DFT results

rev-vdW-DF2//r²SCAN+rVV10 gives the reaction Hf(OiPr)4 → Hf(OiPr)3* + OiPr* (Hf(OiPr)4 = tetraisopropoxohafnium) at a full inhibitor layer of acetylacetone (enol) (bound by Hacac → C5H7O2* + ½ H2; 2.7 per nm²), less one molecule per cell, on W(110) (clean surface) (slab cell with a surface area of 1.48 nm²) (remark: not checked against measurements) a reaction energy (from the separated reactants to the adsorbed products) of -1.08 eV.

RPBE//rev-vdW-DF2 gives the formation of surface-bound Nb(N(CH3)2)3 and N(CH3)2 fragments from adsorbed Nb(N(CH3)2)4 on the (10-12) face of NbSi2 terminated by Si atoms (remark: this method puts whole depositions too far uphill) a reaction energy (each species adsorbed separately) of -2.11 eV.

r²SCAN+rVV10 predicts that the etch step *RhBr + *Br → RhBr2(g) (the Rh is an adatom, and takes Br from the terrace) on Rh(111) with 4.0 Br/nm² on the terrace (A = 0.99 nm² per surface cell) (remark: not checked against measurements; another form of the site takes a further ligand with no barrier; r2SCAN+rVV10's magnetism here may be an artefact) has a reaction energy (to the adsorbed products, before desorption) of -0.37 eV and a reaction energy (to the adsorbed product in its lowest form found) of -0.45 eV.

rev-vdW-DF2 predicts that the reaction Mo(PhEt)2* → Mo(cyclo[C(CHCH3)CHCHCHCHCH])(PhEt)* + H* on Mo(110) (PhEt: ethylbenzene) (remark: this method puts whole depositions too far uphill) has a reaction energy (each species adsorbed separately) of -3.53 eV.

r²SCAN+rVV10//rev-vdW-DF2 gives *CH3C(C)C(CH2)CH3 + *O → *CH3C(CH2)C(C)CH2 + *OH on Ru(10-15) (remark: not checked against measurements) a reaction energy (each species adsorbed separately) of -0.03 eV.

RPBE//rev-vdW-DF2 gives the elementary step Si3H8* + * → SiH3SiH2* + SiH3* on tetragonal MoSi2(112) with Si termination (remark: not checked against measurements) a reaction energy (each species adsorbed separately) of -1.36 eV.

PBE0-D3(BJ) on r²SCAN+rVV10 geometries predicts that the reaction Al-N + H2O → Al-OH + H-N of one molecule with one Al-N bond in Al3O3N (amorphous) (at one 1.88 Å bond picked for a low product, with the attacked Al bonded to 4 O and 1 N, and the leaving N to 4 Al at angles of 89°, 109° and 110° to the bond) (remark: the same calculation in r2SCAN+rVV10 missed its lab check on reaction energies; a learned potential made the glass; other bonds change too; the search is unsure in glasses with a metal; the molecule splits at another bond first; the attacked bond doesn't fully break) has a reaction energy (from the free gas and the empty glass, negative if favourable) of -1.19 eV.

RPBE//r²SCAN+rVV10 predicts that the etch step (*Si)2(*SiCl)SiCl → the surface without it + SiCl2(g) (SiCl2 leaving, with its neighbour's Cl; biaxially strained by -2%) on Cl-terminated Si(100)-(2×1) (one Cl per dimer atom) (1.14 nm² slab model) (remark: not checked against measurements; for the first to leave a perfect terrace; the product is barely a minimum) has a reaction energy (to the adsorbed products, before desorption) of 3.68 eV.